{"compound": "LiO2Cl", "space_group": "Cmcm", "method": "BEEF-vdW", "minimum optical phonon frequency ω_min at the Γ point (imaginary modes negative) [cm-1]": 61.58}
{"compound": "ordered Ga₀.₈Al₀.₂Sb", "space_group": "R3m", "method": "GGA-PBEsol", "elastic Debye temperature θ_D [K]": 260.6}
{"compound": "NaBiSn₂O₆", "space_group": "Imm2", "method": "r²SCAN+D3(BJ)-ATM", "calculated direct band gap [eV]": 3.553}
{"compound": "TiCuAl4", "space_group": "Cmmm", "method": "HISS+SOC", "average volume per atom [Å3/atom]": 18}
{"compound": "HfSi2GeO8", "space_group": "Cmm2", "system": "at 1.5 GPa", "method": "r²SCAN-L", "average volume per atom [Å3/atom]": 9}
{"compound": "BaZn₂GaSn", "space_group": "I4mm", "method": "optPBE-vdW", "average volume per atom [Å3/atom]": 25}
{"compound": "MgYAu₂Ga₂", "space_group": "P3̄m1", "method": "PET-OMat-S (machine-learned potential)", "elastic modulus C44 [GPa]": 25.61, "Hill-averaged Poisson ratio": 0.334, "polycrystalline longitudinal sound velocity [km/s]": 3.647, "transverse sound velocity v_t of the polycrystalline aggregate [km/s]": 1.820, "elastic Debye temperature θ_D [K]": 225.2}
{"compound": "Zr3AlC2 MAX phase", "space_group": "P63/mmc", "method": "GGA-PBEsol", "electron-phonon resistivity at 300 K [μΩ cm]": 26}
{"compound": "TiAs₂O₆H₂", "space_group": "P3̄", "system": "on the lattice of TiAs2O6F2", "method": "r²SCAN+D3(BJ)", "minimum optical phonon frequency ω_min at the Γ point (imaginary modes negative) [cm-1]": 98.05}
{"compound": "ordered W₀.₅Mo₀.₅Al", "space_group": "Pmmm", "method": "revTPSS", "remark": "doubtful", "average electron speed at the Fermi level [10⁵ m/s]": 5.973}
{"compound": "ordered Cs₀.₅K₀.₅InPb", "space_group": "P4mm", "system": "+3.38% shear strain between [100] and [001]", "method": "WC", "remark": "doubtful", "average DOS within approximately ±0.2 eV of the Fermi level [states/eV per atom]": 0.170}
{"compound": "CsLi₂BiBr₆", "space_group": "R3̄", "system": "-1% biaxial strain in the (10-10) plane", "method": "GGA-PBEsol", "average volume per atom [Å3/atom]": 35}
{"compound": "CaNi3Al2", "space_group": "P6/mmm", "method": "DFT-LDA", "enthalpy of formation [eV atom⁻¹]": -0.5}
{"compound": "ordered In₀.₄Al₀.₆As₀.₆P₀.₄", "space_group": "R3m", "system": "+0.5% biaxial strain in the (0001) plane", "method": "GGA-PBEsol", "minimum optical phonon frequency ω_min at the Γ point (imaginary modes negative) [cm-1]": 40.78}
{"compound": "YNiMnZn", "space_group": "R3m", "method": "HSE06 hybrid DFT", "average DOS within approximately ±0.2 eV of the Fermi level [states/eV per atom]": 0.440, "spin polarization P close to the Fermi level [%]": 9.29, "maximum spin magnetic moment on a single atom [μB]": 4.261}
{"compound": "L12 Pd₃Sn", "space_group": "Pm3̄m", "method": "GGA-PBEsol", "a-axis lattice constant [Å]": 3.974, "crystallographic density D_x [g/cm³]": 11.59, "nearest-neighbor distance averaged over all atoms [Å]": 2.810, "average bond length from Pd to its 12 closest atoms [Å]": 2.810, "measured": "a = 3.97 Å (cubic (fcc))"}
{"compound": "Ba₂Hg", "space_group": "I4/mmm", "method": "HSE06 hybrid DFT", "average DOS within approximately ±0.2 eV of the Fermi level [states/eV per atom]": 0.920, "average electron speed at the Fermi level [10⁵ m/s]": 4.589}
{"compound": "SrYAuSTe₂", "space_group": "Cmcm", "system": "on the lattice of SrLaAuSTe2", "method": "r2SCAN meta-GGA", "nearest-neighbor distance averaged over all atoms [Å]": 2.800, "mean Y-site bond distance (CN = 10) [Å]": 3.249}
{"compound": "RbLiHgSe₂", "space_group": "I4̄m2", "method": "DD-r²SCANH", "calculated direct band gap [eV]": 1.872}
{"compound": "Sr₃Ti₂ZrO₉", "space_group": "P3̄m1", "method": "rigid-ion Morse (force field)", "average volume per atom [Å3/atom]": 13}
{"compound": "Sn₃PbSi₂", "space_group": "Imm2", "system": "on the lattice of Sn3GeSi2", "method": "optB88-vdW", "average DOS within approximately ±0.2 eV of the Fermi level [states/eV per atom]": 0.053}
{"compound": "GaPOTeSe2", "space_group": "P1", "method": "TM", "average electron effective mass [mₑ]": 0.64}
{"compound": "Lu₁₀CuAu", "space_group": "I4/mmm", "method": "LDA (VWN)", "average DOS within approximately ±0.4 eV of the Fermi level [states/eV per atom]": 1.293}
{"compound": "Cs2AcLaSe2S2", "space_group": "P2/m", "method": "GGA-PBEsol", "average volume per atom [Å3/atom]": 35}
{"compound": "ZnHfN₂", "space_group": "I4̄2d", "method": "MS0", "average electron effective mass [mₑ]": 0.63}
{"compound": "Co₃PtSi₄", "space_group": "R3", "method": "GGA-PBEsol", "electron-phonon resistivity at 300 K [μΩ cm]": 41}
{"compound": "Ti₂Ta₅Mo", "space_group": "I4/mmm", "method": "PET-OMAD-S (machine-learned potential)", "bulk modulus [GPa]": 163}
{"compound": "BaGa₂Te₄", "space_group": "P4/nbm", "method": "HSE06 hybrid DFT", "enthalpy of formation [eV atom⁻¹]": -0.9}
{"compound": "LiAgAl₂", "space_group": "P4/mmm", "method": "PET-OMat-S (machine-learned potential)", "remark": "doubtful: the cell is unstable against strain in DFT", "elastic modulus C11 [GPa]": 50.62, "elastic modulus C12 [GPa]": 73.03, "elastic modulus C13 [GPa]": 54.98, "elastic modulus C33 [GPa]": 106.7, "elastic modulus C44 [GPa]": 49.15}
{"compound": "Al2S2Se", "space_group": "I41md", "method": "PET-OMat-S (machine-learned potential)", "polycrystalline shear modulus in the Voigt-Reuss-Hill approximation [GPa]": 19.75, "isotropic Young's modulus in the Voigt–Reuss–Hill (VRH) scheme [GPa]": 48.00, "elastic modulus C11 [GPa]": 65.00, "elastic modulus C12 [GPa]": 12.94, "elastic modulus C13 [GPa]": 13.14, "elastic modulus C33 [GPa]": 47.10}
{"compound": "Al4TeSe2S", "space_group": "Pm", "method": "HSE06+D3(BJ)", "bulk modulus [GPa]": 34}
{"compound": "LaY₂Cd", "space_group": "Pmm2", "method": "r2SCAN meta-GGA", "average volume per atom [Å3/atom]": 31}